Simulation summary

| Crystal | Symmetry | Theory | Remark | Result |
|---|---|---|---|---|
| tribarium tungstate | C2/m | r²SCAN | - | hole effective mass (harmonic mean over directions) 1.879 m₀ |
| Ga2SeS4 | C2/m | LDA | - | hole effective mass (harmonic mean over directions) 0.627 m₀; highest zone-center phonon frequency of the computed cell 411.6 cm-1 |
| LiMnBr4 | I-4 | HSE06 | doubtful | hole effective mass (harmonic mean over directions) 2.184 m₀ |
| Na2Se5 | C2/m | r²SCAN | - | hole effective mass (harmonic mean over directions) 0.417 m₀ |
| MgAg2SnS4 | P-42m | r²SCAN | - | hole effective mass (harmonic mean over directions) 0.486 m₀ |
| CsYSeTe | R3m | r²SCAN+D3(BJ)-ATM+SOC | - | hole effective mass (harmonic mean over directions) 0.395 m₀ |
| Al2In2BiAsSb2 | Fmm2 | TPSS | doubtful: the gap is so narrow that the bands may be inverted | hole effective mass (harmonic mean over directions) 0.058 m₀ |
| RbTlSiSe3 | P1 | SG4 | - | hole effective mass (harmonic mean over directions) 1.349 m₀ |
| Tl3TeI | C2/m | r²SCAN+SOC | - | hole effective mass (harmonic mean over directions) 0.364 m₀ |
| CaInAlCl4F2 | C2 | WC | - | hole effective mass (harmonic mean over directions) 2.743 m₀ |
| Cs2RbKI4 | Cmmm | PBEsol | doubtful | hole effective mass (harmonic mean over directions) 1.046 m₀ |
| Sc2Se2Te | Immm | PBEsol | - | hole effective mass (harmonic mean over directions) 0.212 m₀; polycrystalline shear modulus in the Voigt-Reuss-Hill approximation 30.34 GPa; Hill-averaged Young's modulus 74.36 GPa; polycrystalline Poisson's ratio ν (Hill average) 0.226; polycrystalline longitudinal elastic wave velocity vl 4.206 km/s |
| Al5NP3As | Imm2 | LDA | doubtful | hole effective mass (harmonic mean over directions) 0.342 m₀ |
| Fr2PbCl4 | I4/mmm | PBEsol | - | hole effective mass (harmonic mean over directions) 0.330 m₀; polycrystalline shear modulus in the Voigt-Reuss-Hill approximation 6.86 GPa; Hill-averaged Young's modulus 18.32 GPa; single-crystal elastic constant C11 43.20 GPa; single-crystal elastic constant C12 4.47 GPa |
| lithium tetraselenophosphate | P-43m | MVS | - | hole effective mass (harmonic mean over directions) 1.755 m₀ |
| Sr2PdH4 | I4/mmm | PBEsol | - | hole effective mass (harmonic mean over directions) 1.020 m₀; polycrystalline shear modulus in the Voigt-Reuss-Hill approximation 22.92 GPa; Hill-averaged Young's modulus 58.21 GPa; single-crystal elastic constant C11 84.83 GPa; single-crystal elastic constant C12 18.14 GPa |
| Ba2CaGeTe4 | P2/m | r²SCAN | - | hole effective mass (harmonic mean over directions) 0.500 m₀ |
| YGa4BN6 | P3m1 | PBEsol | - | hole effective mass (harmonic mean over directions) 1.135 m₀ |
| Rb4AuICl2 | P2/m | SOGGA | - | hole effective mass (harmonic mean over directions) 1.914 m₀ |
| Li4H2O2BrCl | Pm | PBEsol | doubtful | hole effective mass (harmonic mean over directions) 0.648 m₀ |
| NaPdO6Br | P312 | PBEsol | doubtful: two programs disagree under PBEsol | hole effective mass (harmonic mean over directions) 5.736 m₀ |
| BeMg3STe3 | R3m | PBEsol | - | hole effective mass (harmonic mean over directions) 0.522 m₀; polycrystalline shear modulus in the Voigt-Reuss-Hill approximation 16.97 GPa; Hill-averaged Young's modulus 45.29 GPa; single-crystal elastic constant C11 72.66 GPa; single-crystal elastic constant C12 38.02 GPa |
| CdGaPSe | R3m | PBEsol | - | hole effective mass (harmonic mean over directions) 0.154 m₀; polycrystalline shear modulus in the Voigt-Reuss-Hill approximation 29.80 GPa; Hill-averaged Young's modulus 77.69 GPa; single-crystal elastic constant C11 105.9 GPa; single-crystal elastic constant C12 40.34 GPa |
| Li2MgBr2Cl2 | Cmmm | WC | doubtful | hole effective mass (harmonic mean over directions) 0.838 m₀ |
| MgZn5S4Se2 | P3m1 | optPBE-vdW | - | hole effective mass (harmonic mean over directions) 0.421 m₀; polycrystalline shear modulus in the Voigt-Reuss-Hill approximation 26.98 GPa; Hill-averaged Young's modulus 70.58 GPa; single-crystal elastic constant C11 99.46 GPa; single-crystal elastic constant C12 45.89 GPa |
| TaNb3Co4Si4 | P-43m | LDA | - | hole effective mass (harmonic mean over directions) 0.548 m₀; polycrystalline shear modulus in the Voigt-Reuss-Hill approximation 119.1 GPa; Hill-averaged Young's modulus 303.2 GPa; highest zone-center phonon frequency of the computed cell 387.5 cm-1; mixing enthalpy with respect to F-43m NbCoSi and F-43m TaCoSi -0.205 meV per atom; polycrystalline Poisson's ratio ν (Hill average) 0.273 |
| Rb3K2AgSb2 | R-3m | PBEsol | doubtful | hole effective mass (harmonic mean over directions) 0.976 m₀ |
| InGa3TeSeS2 | Cm | r²SCAN+D3(BJ) | - | hole effective mass (harmonic mean over directions) 0.341 m₀; highest zone-center phonon frequency of the computed cell 333.9 cm-1; mixing enthalpy with respect to Cm Ga4TeSeS2 and Cm In4TeSeS2 21.43 meV per atom |
| SnPb3SSe3 | R3m | r²SCAN | doubtful | hole effective mass (harmonic mean over directions) 0.111 m₀ |
| AuRhS2 | R-3m | WC | - | hole effective mass (harmonic mean over directions) 0.881 m₀ |
| La2PbTiO6 | R-3 | rSCAN | - | hole effective mass (harmonic mean over directions) 0.835 m₀ |
| Cd2ZnSeTe2 | Cmc2_1 | PBEsol | - | hole effective mass (harmonic mean over directions) 0.175 m₀; polycrystalline shear modulus in the Voigt-Reuss-Hill approximation 16.99 GPa; Hill-averaged Young's modulus 45.54 GPa; polycrystalline Poisson's ratio ν (Hill average) 0.340; polycrystalline longitudinal elastic wave velocity vl 3.477 km/s; polycrystalline shear wave velocity 1.711 km/s |